{"formula": "ErSI", "sg": "Pmmn", "xc": "r2SCAN+rVV10", "a-axis electron effective mass [m₀]": 0.46, "b-axis electron effective mass [m₀]": 1.2, "c-axis electron effective mass [m₀]": 1.9}
{"formula": "Pr2Mn3Sb4S12", "sg": "P-1", "xc": "DFT (r2SCAN)", "electron effective mass at 10° from the a axis [m₀]": 0.45, "m_e* at 14° from the (010) plane normal [m₀]": 0.68, "effective mass of electrons at an angle of 6° to the normal of the ab plane [m₀]": 1.0}
{"formula": "SnBi2Tl2S6", "sg": "P-31m", "xc": "r2SCAN+rVV10", "electron effective mass in the ab plane [m₀]": 0.45, "c-axis electron effective mass [m₀]": 0.52}
{"formula": "SrHAsO4·H2O", "sg": "Pbca", "xc": "DFT (r2SCAN)", "b-axis electron effective mass [m₀]": 0.49, "c-axis electron effective mass [m₀]": 0.50, "a-axis electron effective mass [m₀]": 0.50}
{"formula": "C5H7N3", "sg": "P212121", "xc": "r2SCAN+rVV10", "a-axis electron effective mass [m₀]": 1.6, "b-axis electron effective mass [m₀]": 13, "c-axis electron effective mass [m₀]": 29}
{"formula": "InNaK2Br6", "sg": "P21/c", "xc": "r2SCAN+rVV10", "b-axis electron effective mass [m₀]": 0.62, "effective mass of electrons at an angle of 15° to the normal of the ab plane [m₀]": 0.65, "electron effective mass at 15° from the a axis [m₀]": 0.80}
{"formula": "MnBi4Te7", "sg": "C2/m", "xc": "r2SCAN+rVV10", "b-axis electron effective mass [m₀]": 0.12, "electron effective mass at 8° from the a axis [m₀]": 0.23, "effective mass of electrons at an angle of 8° to the normal of the ab plane [m₀]": 0.68}
{"formula": "In2SmKI6", "sg": "R3", "xc": "r2SCAN+rVV10", "electron effective mass in the ab plane [m₀]": 3.4, "c-axis electron effective mass [m₀]": 1.9}
{"formula": "BiEr2K3Te6", "sg": "C2/m", "xc": "r2SCAN+rVV10", "effective mass of electrons at an angle of 9° to the normal of the ab plane [m₀]": 0.69, "electron effective mass at 9° from the a axis [m₀]": 1.2, "b-axis electron effective mass [m₀]": 1.4}
{"formula": "C14H22", "sg": "P21/c", "xc": "r2SCAN+rVV10", "b-axis electron effective mass [m₀]": 5.6, "effective mass of electrons at an angle of 18° to [101] [m₀]": 6.1, "effective mass of electrons at an angle of 15° to [10−1] [m₀]": 9.9}
{"formula": "AgAcO2", "sg": "P63/mmc", "xc": "DFT (r2SCAN)", "electron effective mass in the ab plane [m₀]": 0.71, "c-axis electron effective mass [m₀]": 0.58}
{"formula": "AlEuTeO6", "sg": "P312", "xc": "DFT (r2SCAN)", "electron effective mass in the ab plane [m₀]": 13, "c-axis electron effective mass [m₀]": 9.8}
{"formula": "WCuBa2O6", "sg": "I4/mmm", "xc": "DFT (r2SCAN)", "electron effective mass in the ab plane [m₀]": 2.3}
{"formula": "BeRb2GeCl6", "sg": "R3m", "xc": "r2SCAN+rVV10", "electron effective mass in the ab plane [m₀]": 0.60, "c-axis electron effective mass [m₀]": 0.52}
{"formula": "MnAcCsTe3", "sg": "P21/m", "xc": "r2SCAN+rVV10", "electron effective mass along [101] [m₀]": 0.74, "b-axis electron effective mass [m₀]": 1.9, "effective mass of electrons at an angle of 2° to [10−1] [m₀]": 2.9}
{"formula": "MnCa3Sr4O8", "sg": "R-3m", "xc": "r2SCAN+U", "electron effective mass in the ab plane [m₀]": 0.65, "c-axis electron effective mass [m₀]": 0.68}
{"formula": "Mn3(AsO4)2", "sg": "P21/c", "xc": "r2SCAN+U", "b-axis electron effective mass [m₀]": 0.39, "effective mass of electrons at an angle of 9° to [10−1] [m₀]": 0.41, "effective mass of electrons at an angle of 24° to the normal of the ab plane [m₀]": 0.44}
{"formula": "VTlCs2I6", "sg": "C2/m", "xc": "r2SCAN+U+rVV10", "a-axis electron effective mass [m₀]": 4.7, "b-axis electron effective mass [m₀]": 5.1}
{"formula": "RbNa2Cu3As2", "sg": "R-3m", "xc": "DFT (r2SCAN)", "electron effective mass in the ab plane [m₀]": 0.15, "c-axis electron effective mass [m₀]": 1.3}
{"formula": "K2PbCl2F2", "sg": "I4/mmm", "xc": "r2SCAN+rVV10", "electron effective mass in the ab plane [m₀]": 0.62, "c-axis electron effective mass [m₀]": 1.8}
{"formula": "AcWO4F", "sg": "C2/m", "xc": "DFT (r2SCAN)", "b-axis electron effective mass [m₀]": 1.4, "electron effective mass at 14° from the a axis [m₀]": 1.4, "effective mass of electrons at an angle of 14° to the normal of the ab plane [m₀]": 1.9}
{"formula": "MgBaTe2O7", "sg": "Ama2", "xc": "DFT (r2SCAN)", "a-axis electron effective mass [m₀]": 0.51, "c-axis electron effective mass [m₀]": 1.4, "b-axis electron effective mass [m₀]": 8.8}
{"formula": "C13H7Cl2N2O2", "sg": "P-1", "xc": "r2SCAN+rVV10", "b-axis electron effective mass [m₀]": 3.8}
{"formula": "CaKPO4", "sg": "Pnma", "xc": "DFT (r2SCAN)", "b-axis electron effective mass [m₀]": 0.53, "a-axis electron effective mass [m₀]": 0.64, "c-axis electron effective mass [m₀]": 0.66}